Calculated properties

Q: What does HSE06 give for V2AgLi3K2O8 (space group P-4, #81)?
A: The formation enthalpy is -2.16 eV/atom.

Q: What does r2SCAN+D3(BJ) give for BiNa3O4 (space group P2/c, #13) (remark: doubtful: it includes the strain energy of another functional's geometry)?
A: The formation enthalpy is -1.63 eV/atom.
Experimentally, BiNa3O4 (P2/c) has a formation enthalpy of -288 kcal/mol (298 K).

Task: estimate the rev-vdW-DF2 result for V2Nb3Ta2C7 (space group R3m) (remark: doubtful: it includes the strain energy of another functional's geometry).
Answer: formation enthalpy -0.62 eV/atom

Task: estimate the SG4 result for Al3In4P5Sb2 (space group Cm, #8).
Answer: formation enthalpy -0.17 eV/atom

Task: estimate the SevenNet-0 (machine-learned potential) result for Ba3Nb2SnO9 (space group P-3m1).
Answer: formation enthalpy -2.60 eV/atom

Q: What does r2SCAN give for ZrHfN2 (space group Pmmn, #59)?
A: The formation enthalpy is -1.89 eV/atom.

Q: What does r2SCAN give for V4TiZrN2 (space group Imma, #74)?
A: The formation enthalpy is -0.97 eV/atom.

Q: What does HSE06 give for Ca5Au4Ge (space group P4/mmm) (remark: doubtful: it includes the strain energy of another functional's geometry)?
A: The formation enthalpy is -0.67 eV/atom.

Q: What does PBEsol give for Cu6NiSc2 (space group C2/m, #12)?
A: The formation enthalpy is -0.17 eV/atom.

Task: estimate the LDA result for AuPt2Hf (space group P4/mmm, #123) (remark: doubtful: it includes the strain energy of another functional's geometry).
Answer: formation enthalpy -0.83 eV/atom

Task: estimate the PBEsol result for La4N2SSe2 (space group C2/m).
Answer: formation enthalpy -1.92 eV/atom

Q: What does r2SCAN give for AgInS2 (space group Pna21)?
A: The formation enthalpy is -0.58 eV/atom.

Q: What does r2SCAN+rVV10 give for a two-dimensional structure of TaHf2Se6 (space group R-3, #148) (1-layer-thick film)?
A: The formation enthalpy is -1.22 eV/atom.

Task: estimate the PBEsol result for Cd2AlGa6Pd6 (space group R-3, #148).
Answer: formation enthalpy -0.50 eV/atom

Q: What does PBEsol give for SrCaMg4Ag8 (space group P4/mmm)?
A: The formation enthalpy is -0.24 eV/atom.

Q: What does GAM give for LaPS (space group Pnma) (remark: doubtful: it includes the strain energy of another functional's geometry)?
A: The formation enthalpy is -1.35 eV/atom.

Q: What does HSE06 give for Cu2Au6Ag2Mn (space group C2/m, #12) (remark: doubtful: it includes the strain energy of another functional's geometry)?
A: The formation enthalpy is -0.09 eV/atom.

Task: estimate the LDA result for Al4GaAs2Sb3 (space group R3m, #160) (remark: doubtful: it includes the strain energy of another functional's geometry).
Answer: formation enthalpy -0.27 eV/atom

Q: What does PET-OMat-S+D3(BJ) (machine-learned potential) give for BaAgSbSe3 (space group P21/m)?
A: The formation enthalpy is -0.83 eV/atom.

Task: estimate the r2SCAN+D3(BJ) result for Nb3Te2 (space group I4/mmm).
Answer: formation enthalpy -0.41 eV/atom

Q: What does HSE06 give for ZnMgO2 (space group Pmma, #51)?
A: The formation enthalpy is -2.11 eV/atom.

Task: estimate the r2SCAN result for MgMn5Se6 (space group P-62m).
Answer: formation enthalpy -0.94 eV/atom

Task: estimate the HSE06 result for SnGa2CdO6 (space group C2/c, #15).
Answer: formation enthalpy -1.66 eV/atom

Q: What does rev-vdW-DF2 give for Sn2Pd10TeSe3 (space group Amm2, #38)?
A: The formation enthalpy is -0.40 eV/atom.